| formula | symmetry | system | theory | remark | result |
|---|---|---|---|---|---|
| diamond cubic Si | Fd-3m | Pt on Si's site next to Se on Si's site, in its lowest form at each charge | r2SCAN | - | (2+/+) defect level above the top of the valence band 0.13 eV; shift per unit pressure of the (+2/+1) defect level measured from the valence band edge, E$_{T}$ − E$_{V}$ -2 meV/GPa; pressure coefficient of E$_{C}$ − ε(+2/+1) -16 meV/GPa |
| rock-salt magnesium oxide | - | $\mathrm{Pd_{Mg}}$ center, M$_{tot}$ = 1 μ_B at q = -1, M$_{tot}$ = 0 μ_B at q = -2 | r2SCAN | this method missed its lab check | (-/2-) defect level above the top of the valence band 5.07 eV; (-/2-) defect level below the bottom of the conduction band 0.63 eV |
| 4H-silicon carbide | - | $\mathrm{Si_{C}}$-$\mathrm{Vac_{C}}$ associate, lowest-energy configuration for each charge state | DD-r²SCAN | not checked against measurements | (2+/+) defect level above the top of the valence band 1.34 eV; shift per unit pressure of the (+2/+1) defect level measured from the valence band edge, E$_{T}$ − E$_{V}$ -7 meV/GPa; pressure coefficient of E$_{C}$ − ε(+2/+1) 10 meV/GPa |
| cubic diamond (carbon) | - | $\mathrm{Mg_{C}}$-$\mathrm{S_{C}}$ associate, lowest-energy configuration for each charge state | r2SCAN | - | (+/0) defect level above the top of the valence band 0.70 eV; shift per unit pressure of the (+1/0) defect level measured from the valence band edge, E$_{T}$ − E$_{V}$ 4 meV/GPa; pressure coefficient of E$_{C}$ − ε(+1/0) 1 meV/GPa |